Crystal, Functional, Remark, "Segregation energy, E_seg, with respect to the most stable bulk site in Cu (negative for attraction) [eV]"
Mg grain-boundary diffusion in fcc Cu along the Σ5 (210)[001] symmetric tilt boundary, PBEsol, the same calculation in r2SCAN missed its lab check, -0.76